First-principles data

amorphous InGaZnO_x (In/Ga/Zn molar ratio 1/4/1), Ga atom (bonded to 5 O; 3.64 Å from the defect) (the lower in coupling of 2 such) at interstitial H (charge +1; as a hydroxyl; nearest metals Ga at 2.4 Å, Ga at 2.4 Å, Ga at 2.8 Å, Zn at 2.9 Å and Ga at 3.0 Å) by LAK on r2SCAN geometries (remark: such values missed their lab check; a learned potential made the glass) -> ⁷¹Ga QCC (C_Q) -18.5 MHz
amorphous In-Ga-Zn oxide (In:Ga:Zn = 1:3:2), Ga atom (bonded to 4 O; 3.05 Å from the defect) at an O vacancy holding one H (charge -1; as H on metal; the missing O was bonded to 2 Ga and 1 Zn; nearest metals Ga at 1.5 Å, Ga at 1.7 Å, Zn at 2.3 Å, Ga at 3.2 Å and Ga at 3.3 Å) by HSE06 on r2SCAN geometries (remark: such values missed their lab check; a learned potential made the glass; metals trap two of the electrons, and in HSE06 such forms are almost never as stable as charge +1) -> ⁷¹Ga QCC (C_Q) -20.8 MHz
Ga-Zn-O in the amorphous phase (Ga:Zn at. ratio 2:1), Ga atom (bonded to 4 O; 2.65 Å from the defect) at interstitial H (charge -1; as H on metal; nearest metals Ga at 1.5 Å, Zn at 2.2 Å, Ga at 2.7 Å, Ga at 3.2 Å and Zn at 3.7 Å) by HSE06 on r2SCAN geometries (remark: such values missed their lab check; a learned potential made the glass; usually not the lowest form at this charge) -> ⁷¹Ga QCC (C_Q) 15.1 MHz
In-Ga-O in the amorphous phase (In:Ga at. ratio 1:5), Ga atom (bonded to 5 O at 1.86 to 2.10 Å), no defects, quench #5 by r²SCAN (remark: such values missed their lab check; a learned potential made the glass) -> ⁷¹Ga QCC (C_Q) -13.0 MHz, ηQ 0.48
Ga-Zn-O in the amorphous phase (Ga:Zn at. ratio 5:1), Ga atom (bonded to 4 O at 1.80 to 1.87 Å) (the higher in coupling of 2 such), no defects, quench #3 by HSE06 on r2SCAN geometries (remark: such values missed their lab check; a learned potential made the glass) -> ⁷¹Ga QCC (C_Q) 19.4 MHz
In-Ga-O in the amorphous phase (In:Ga at. ratio 1:2), Ga atom (bonded to 5 O at 1.87 to 1.98 Å), no defects, quench #5 by HSE06 on r2SCAN geometries (remark: such values missed their lab check; a learned potential made the glass) -> ⁷¹Ga QCC (C_Q) -17.2 MHz
non-crystalline Ga₂O₃, Ga atom (bonded to 4 O at 1.82 to 1.89 Å), no defects, quench #5 by HSE06 on r2SCAN geometries (remark: such values missed their lab check; a learned potential made the glass) -> ⁷¹Ga QCC (C_Q) 19.6 MHz
amorphous InGaZnO_x (In/Ga/Zn molar ratio 1/3/6), Ga atom (bonded to 4 O at 1.84 to 1.89 Å), no defects, quench #5 by r²SCAN (remark: such values missed their lab check; a learned potential made the glass) -> ⁷¹Ga QCC (C_Q) 20.8 MHz, ηQ 0.63
amorphous InGaZnO_x (In/Ga/Zn molar ratio 4/1/1), Ga atom (bonded to 4 O at 1.79 to 1.96 Å), no defects, quench #7 by HSE06 on r2SCAN geometries (remark: such values missed their lab check; a learned potential made the glass) -> ⁷¹Ga QCC (C_Q) -34.6 MHz
amorphous InGaZnO_x (In/Ga/Zn molar ratio 2/3/1), Ga atom (bonded to 5 O; 3.80 Å from the defect) at an O vacancy holding one H (charge +1; as H on metal; the missing O was bonded to 1 In, 1 Ga and 1 Zn; nearest metals In at 1.7 Å, Zn at 2.1 Å, Ga at 2.4 Å, In at 3.2 Å and In at 3.4 Å) by LAK on r2SCAN geometries (remark: such values missed their lab check; a learned potential made the glass; includes a lasting rearrangement of the glass; the sign means little, as η is near 1) -> ⁷¹Ga QCC (C_Q) 10.5 MHz
amorphous InGaZnO_x (In/Ga/Zn molar ratio 1/2/1), Ga atom (bonded to 4 O; 3.76 Å from the defect) at interstitial H (charge -1; as a hydroxyl; nearest metals Zn at 2.5 Å, Zn at 2.5 Å, Ga at 2.6 Å, Ga at 2.6 Å and Ga at 2.9 Å) by r²SCAN (remark: such values missed their lab check; a learned potential made the glass; metals trap two of the electrons, and in HSE06 such forms are almost never as stable as charge +1; includes a lasting rearrangement of the glass) -> ⁷¹Ga QCC (C_Q) 13.9 MHz, ηQ 0.86
non-crystalline InGaZnO₄ formed by cooling at 3 kelvin per picosecond, Ga atom (bonded to 4 O; 3.95 Å from the defect) at an O vacancy with one H 2.4 Å away (charge -1; as H on metal; the missing O was bonded to 2 Ga and 1 Zn; the metals nearest to the vacant site are Zn at 1.4 Å, Ga at 1.4 Å, Ga at 2.0 Å, Zn at 3.4 Å and Zn at 3.7 Å) by r²SCAN (remark: such values missed their lab check; a learned potential made the glass; it may ionize in a larger cell; metals trap two of the electrons, and in HSE06 such forms are almost never as stable as charge +1) -> ⁷¹Ga QCC (C_Q) -8.9 MHz, ηQ 0.37